{"compound": "tetragonal SrRhPdSnSb", "space_group": "#129", "method": "DFT (r2SCAN)", "⟨V_Bader⟩(Sr) [Å3]": 19.0, "⟨V_Bader⟩(Rh) [Å3]": 21.4, "⟨V_Bader⟩(Pd) [Å3]": 24.1, "⟨V_Bader⟩(Sn) [Å3]": 23.4, "⟨V_Bader⟩(Sb) [Å3]": 24.6}
{"compound": "tetragonal La2TiPd4Sb3", "space_group": "#115", "method": "DFT (r2SCAN)", "⟨V_Bader⟩(La) [Å3]": 23.1, "⟨V_Bader⟩(Ti) [Å3]": 13.2, "⟨V_Bader⟩(Pd) [Å3]": 22.2, "⟨V_Bader⟩(Sb) [Å3]": 24.5}
{"compound": "orthorhombic Ba2Cu3Au", "space_group": "#69", "method": "DFT (r2SCAN)", "⟨V_Bader⟩(Ba) [Å3]": 27.6, "⟨V_Bader⟩(Cu) [Å3]": 22.4, "⟨V_Bader⟩(Au) [Å3]": 31.1}
{"compound": "tetragonal Y3AsP2", "space_group": "#139", "method": "DFT (r2SCAN)", "⟨V_Bader⟩(Y) [Å3]": 15.2, "⟨V_Bader⟩(As) [Å3]": 32.6, "⟨V_Bader⟩(P) [Å3]": 31.5}
{"compound": "monoclinic C14H8N2S2", "space_group": "#14", "method": "r²SCAN+rVV10", "⟨V_Bader⟩(C) [Å3]": 10.3, "⟨V_Bader⟩(H) [Å3]": 6.5, "⟨V_Bader⟩(N) [Å3]": 15.9, "⟨V_Bader⟩(S) [Å3]": 23.8}
{"compound": "tetragonal Mg30ZnCrO32", "space_group": "#123", "method": "r²SCAN+U", "⟨V_Bader⟩(Mg) [Å3]": 4.5, "⟨V_Bader⟩(Zn) [Å3]": 8.3, "⟨V_Bader⟩(Cr) [Å3]": 9.2, "⟨V_Bader⟩(O) [Å3]": 14.0}
{"compound": "monoclinic Ca6AlCr3Si6O24", "space_group": "#15", "method": "r²SCAN+U", "⟨V_Bader⟩(Ca) [Å3]": 10.9, "⟨V_Bader⟩(Al) [Å3]": 3.3, "⟨V_Bader⟩(Cr) [Å3]": 7.7, "⟨V_Bader⟩(Si) [Å3]": 2.9, "⟨V_Bader⟩(O) [Å3]": 13.3}
{"compound": "trigonal PbInGaF6", "space_group": "#149", "method": "DFT (r2SCAN)", "⟨V_Bader⟩(Pb) [Å3]": 23.7, "⟨V_Bader⟩(In) [Å3]": 31.3, "⟨V_Bader⟩(Ga) [Å3]": 6.6, "⟨V_Bader⟩(F) [Å3]": 16.7}
{"compound": "monoclinic KSbP2S6", "space_group": "#4", "method": "DFT (r2SCAN)", "⟨V_Bader⟩(K) [Å3]": 21.9, "⟨V_Bader⟩(Sb) [Å3]": 22.6, "⟨V_Bader⟩(P) [Å3]": 11.0, "⟨V_Bader⟩(S) [Å3]": 31.7}
{"compound": "cubic MoAl12", "space_group": "#204", "method": "DFT (r2SCAN)", "⟨V_Bader⟩(Mo) [Å3]": 32.3, "⟨V_Bader⟩(Al) [Å3]": 15.1}
{"compound": "tetragonal La2Ni4AgSb3", "space_group": "#115", "method": "DFT (r2SCAN)", "⟨V_Bader⟩(La) [Å3]": 21.9, "⟨V_Bader⟩(Ni) [Å3]": 15.2, "⟨V_Bader⟩(Ag) [Å3]": 19.5, "⟨V_Bader⟩(Sb) [Å3]": 24.4}
{"compound": "tetragonal LaAg2Sn2", "space_group": "#129", "method": "DFT (r2SCAN)", "⟨V_Bader⟩(La) [Å3]": 25.2, "⟨V_Bader⟩(Ag) [Å3]": 22.7, "⟨V_Bader⟩(Sn) [Å3]": 26.3}